DFT results

RPBE//rev-vdW-DF2 gives the elementary step Ti(CH3)Cl3* + AlCl2* → Ti(CH3)Cl2* + AlCl3* on the Al-terminated (110) surface of γ-TiAl (remark: this method puts whole depositions too far uphill; may include the slab's own magnetism) a reaction energy with each species adsorbed separately of 0.19 eV.
rev-vdW-DF2 predicts that the reaction Al(C2H5)2Cl* → Al(C2H5)2* + Cl* on Al/Co-terminated CoAl(110) (remark: this method puts whole depositions too far uphill) has a reaction energy with each species adsorbed separately of -0.32 eV.
rev-vdW-DF2//r2SCAN+rVV10 predicts that the reaction O-H* + HfCl4 → O-HfCl3* + HCl on methylated a-SiO2 (SiOCH model) with 2.8 Si-CH3 and 1.4 OH per nm² (surface cell area 1.45 nm²) (remark: not checked against measurements; one patch of a glass that a learned potential made; the slab may have a lower form) has a reaction energy from the separated reactants to the adsorbed products of -0.45 eV, a reaction energy from the separated reactants to the separated products of -0.17 eV, a reaction energy between isolated reactants and isolated products, surface annealed of -0.26 eV and a gaseous product desorption energy of 0.27 eV.
RPBE//r2SCAN+rVV10 predicts that the reaction Cl* + H* → HCl(g) (recombinative desorption) at two bonded surface atoms (Ge-Cl and Ge-H) on otherwise H-terminated Si(110) (1.25 nm² supercell) (remark: not checked against measurements) has a reaction energy ΔEr to the isolated products of 1.44 eV, a ΔEr to the adsorbed product state, prior to desorption of 1.55 eV and a ΔE_des of the gaseous product of -0.11 eV.
RPBE//rev-vdW-DF2 predicts that the reaction of adsorbed HF with adsorbed O to form adsorbed OH and adsorbed F on cobalt (0001) (remark: not checked against measurements) has a reaction energy with each species adsorbed separately of -0.29 eV.
r2SCAN+rVV10//rev-vdW-DF2 gives the reaction MoO2(C2H5)F* → MoO2F* + C2H5* on Mo(110) (remark: this method puts whole depositions too far uphill) a reaction energy with each species adsorbed separately of -0.56 eV.
rev-vdW-DF2//r2SCAN+rVV10 predicts that the reaction RuCpEt(CO)2 → Ru(C5H5)(CO)2* + Et* (RuCpEt(CO)2 = dicarbonyl(cyclopentadienyl)(ethyl)ruthenium) on bare Cu(111) (0.88 nm² cell) (remark: not checked against measurements) has a reaction energy from the separated reactants to the adsorbed products of -1.07 eV.
r2SCAN+rVV10 gives the ligand transfer F* + Si(CH3)4 → CH3* + SiF(CH3)3, which hands CH3 to a top Sc atom (originally bonded to 5 F) on ScF3(100) (5-fold-coordinated site) (1.62 nm² supercell) (remark: not checked against measurements; the product has a lower form) a reaction energy from the separated reactants to the separated products of 1.60 eV and an energy change on desorption of the gaseous product of 1.51 eV.
HSE06-D3(BJ)//r2SCAN+rVV10 predicts that the reaction aniline → NHPh* + H* (by N-H scission, opening one of the surface's Si-N bonds) on amorphous Si2N2O substrate exposing 1.7 NH2, 3.4 OH and 3.4 NH sites per square nanometer (surface cell area 1.18 nm²) (remark: not checked against measurements; its edge-sharing tetrahedra may be unusually reactive; one patch of a glass that a learned potential made; the slab has a lower form) has a reaction energy from the separated reactants to the adsorbed products of -0.84 eV.
r2SCAN+rVV10 predicts that the reaction Hf(NMe2)4 → C8H23HfN4* + H* (by C-H scission; Hf(NMe2)4 = tetrakis(dimethylamido)hafnium) at a full inhibitor layer of butanethiol (bound by BuSH → C4H9S* + H*; 5.1 per nm²), less one molecule per cell, on bare (001) face of TiSi2 in the C54 structure (Strukturbericht notation) (surface cell area 1.57 nm²) (remark: not checked against measurements; a product has no bond to the surface, and might desorb; the slab has a lower form) has a reaction energy from the separated reactants to the adsorbed products of 0.92 eV.
RPBE//rev-vdW-DF2 gives loss of a C atom from CNH* to the Si-terminated Mo3Si(110) surface, leaving NH* + C* (remark: not checked against measurements) a reaction energy with each species adsorbed separately of 0.34 eV.
rev-vdW-DF2//r2SCAN+rVV10 predicts that the reaction Hf(NMe2)3* → Hf(NMe2)2* + NMe2* (further dissociation; following Hf(NMe2)4 → Hf(NMe2)3* + NMe2*; the grafted Hf is bonded to two O of the surface) on bare amorphous InGaZnO4 (1.16 nm² supercell) (remark: not checked against measurements; one patch of a glass that a learned potential made; the initial surface has a lower form) has a reaction energy to the product at the most stable site found of -1.05 eV.
rev-vdW-DF2 gives the surface reaction Ta(NH2)(HI)I2* → Ta(NH2)I2* + HI* on the N termination of ε-phase TaN(10-11) (remark: this method puts whole depositions too far uphill) a reaction energy with each species adsorbed separately of -0.61 eV.
RPBE//rev-vdW-DF2 gives the reaction cyclo[C(CH3)(SiI)CHCHCHCH]* → (MeCp)* + SiI* on Si-terminated ZrSi2(021) (axes c < a < b) (remark: not checked against measurements) a reaction energy with each species adsorbed separately of -1.01 eV.
rev-vdW-DF2 predicts that the bond-breaking step NH3* → NH2* + hydrogen adatom on rhodium (111) with a preadsorbed NH density of 7.9 nm⁻² (supercell area of 1.01 nm²) (remark: not checked against measurements; the layer rearranges into a higher form than its reference, and a lower one may exist) has a reaction energy with each species adsorbed separately of 0.78 eV.
optB88-vdW//rev-vdW-DF2 predicts that H atom transfer from adsorbed Mo(OH)Cl4 to the Si-terminated (112) surface of tetragonal MoSi2, leaving MoOCl4* (remark: this method puts whole depositions too far uphill; the surface itself rearranges) has a reaction energy with each species adsorbed separately of -0.09 eV.